- Ga2Al2P3As (P3m1), neutral Al vacancy (next to 4 P), 32-atom cell, from the pure elements: DFT (PBEsol) formation energy 4.63 eV
- SiSbSe3, neutral antisite selenium on the silicon sublattice in a sheet, 30-atom cell, from the pure elements: DFT (PBEsol) formation energy 1.77 eV
- trigonal InAu3Sc2 (P-3m1, No. 164), neutral missing gold atom (next to 6 Au, 3 In and 5 Sc), 36-atom cell, from the pure elements: r2SCAN+SOC (remark: doubtful: it includes the strain energy of another functional's geometry) formation energy 1.38 eV
- trigonal Sn4ZrS2Se8 (P3m1, No. 156), neutral missing tin atom (site 4 of 4), 45-atom cell, from the pure elements: r2SCAN+D3(BJ) (remark: doubtful: the cell's symmetry or starting geometry may have kept it from a lower structure) formation energy 5.59 eV
- cubic In2Ni6N (Fm-3m, No. 225), neutral missing nickel atom, 36-atom cell, from the pure elements: r2SCAN meta-GGA formation energy 0.58 eV
- orthorhombic AlIn2N2As (Imm2, No. 44), neutral missing aluminum atom, 30-atom cell, from the pure elements: SevenNet-l3i5 (machine-learned potential) (remark: doubtful) formation energy 3.38 eV
- cubic AlLa3O (Pm-3m, No. 221), neutral interstitial hydrogen atom, 40-atom cell, from the pure elements: HSE06 hybrid DFT (remark: doubtful: it includes the strain energy of another functional's geometry) formation energy -0.21 eV
- Ge15Si (Fmm2), neutral Ge vacancy (site 2 of 5), 32-atom cell, Ge-rich: SevenNet-0 (machine-learned potential) formation energy 1.10 eV
- tetragonal Pt3HfY2Si4 (P-4m2, No. 115), neutral missing platinum atom (8-fold site), 30-atom cell, from the pure elements: r2SCAN meta-GGA formation energy 3.45 eV
- orthorhombic PdLa3Ge3 (Imm2, No. 44), neutral missing germanium atom (next to 2 Ge), 35-atom cell, from the pure elements: DFT (PBEsol) formation energy 2.02 eV
- orthorhombic NiPt3Fe8 (Pmmm, No. 47), neutral missing iron atom (site 4 of 5), 48-atom cell, from the pure elements: DFT (PBEsol) formation energy 1.70 eV
- tetragonal Ga4InP2As3 (I-4m2, No. 119), neutral antisite phosphorus on the gallium sublattice (next to 4 As), 50-atom cell, from the pure elements: PET-OMAD-S (machine-learned potential) formation energy 1.88 eV
- Pt4Pd5In4 (P-1), neutral Pt vacancy (site 1 of 2), 26-atom cell, from the pure elements: DFT (PBEsol) formation energy 1.05 eV
- trigonal Ga3NiSc3Si2 (P31m, No. 157), neutral antisite gallium on the silicon sublattice, 27-atom cell, from the pure elements: r2SCAN meta-GGA formation energy -0.05 eV
- orthorhombic AlGa3P3Sb (Pmm2, No. 25), neutral interstitial phosphorus, 32-atom cell, from the pure elements: mBEEF (remark: doubtful: it includes the strain energy of another functional's geometry) formation energy 3.49 eV
- monoclinic ZnSn6CdO8 (Pm, No. 6), neutral missing tin atom (site 2 of 6), 32-atom cell, from the pure elements: rVV10 formation energy 2.05 eV
- tetragonal AlPt2ScCa (I-4m2, No. 119), neutral missing aluminum atom, 45-atom cell, from the pure elements: DFT (PBEsol) formation energy 2.13 eV
- orthorhombic AlB2P2As (Cmc21, No. 36), neutral missing arsenic atom, 72-atom cell, from the pure elements: DFT-LDA (remark: doubtful: it includes the strain energy of another functional's geometry) formation energy 3.16 eV
- monoclinic Ga7P3As2Sb2 (Cm, No. 8), neutral interstitial fluorine atom, 42-atom cell, from the pure elements: r2SCAN meta-GGA formation energy -2.32 eV
- trigonal AlB2As3 (P3m1, No. 156), neutral missing aluminum atom, 54-atom cell, from the pure elements: r2SCAN meta-GGA (remark: doubtful) formation energy 1.22 eV
- hexagonal NiIr3 (P-6m2, No. 187), neutral missing iridium atom (next to 12 Ir), 36-atom cell, Ir-rich: SevenNet-0 (machine-learned potential) formation energy 1.46 eV
- Ga6AlAs4Sb3 (Cm), neutral Al-on-Sb antisite (site 2 of 3), 42-atom cell, from the pure elements: DFT (PBEsol) (remark: doubtful) formation energy 1.28 eV
- Ag2RhCl6 (R-3), neutral Rh vacancy, 36-atom cell, from the pure elements: MACE-MPA-0 (machine-learned potential) (remark: doubtful: it includes the strain energy of another functional's geometry) formation energy 3.10 eV
- tetragonal NiRu2B2 (P4/mbm, No. 127), neutral interstitial hydrogen atom, 40-atom cell, from the pure elements: r2SCAN meta-GGA formation energy 0.59 eV
- tetragonal Sn4GaMg3Sr2 (P-4m2, No. 115), neutral interstitial boron atom, 30-atom cell, from the pure elements: r2SCAN meta-GGA formation energy 2.26 eV
- orthorhombic Cu2BaO3 (Cmmm, No. 65), neutral missing oxygen atom (3-fold site), 36-atom cell, from the pure elements: r2SCAN+D4 formation energy 2.00 eV
- rhombohedral Cu5Mg (R32, No. 155), neutral interstitial nitrogen atom, 24-atom cell, Mg-rich: HSE06 hybrid DFT (remark: doubtful: it includes the strain energy of another functional's geometry) formation energy 1.70 eV
- hexagonal ZnFrAs (P63/mmc, No. 194), neutral missing zinc atom, 24-atom cell, from the pure elements: DFT (PBEsol) (remark: doubtful) formation energy 1.76 eV
- tetragonal aluminium telluride (I41md, No. 109), neutral missing tellurium atom (3-fold site), 40-atom cell, Te-rich: HSE06 hybrid DFT formation energy 2.98 eV
- tetragonal NiRh3 (I4/mmm, No. 139), neutral missing rhodium atom (site 1 of 2), 32-atom cell, Rh-rich: HSE06 hybrid DFT (remark: doubtful: it includes the strain energy of another functional's geometry) formation energy 1.92 eV
- Ba3Ge2Te6 (I4/mmm), neutral Te vacancy (6-fold site), 33-atom cell, from the pure elements: r2SCAN meta-GGA formation energy 0.43 eV
- trigonal Al3Y9N2 (P-3m1, No. 164), neutral missing yttrium atom (13-fold site), 28-atom cell, from the pure elements: PET-OMat-S (machine-learned potential) formation energy 1.75 eV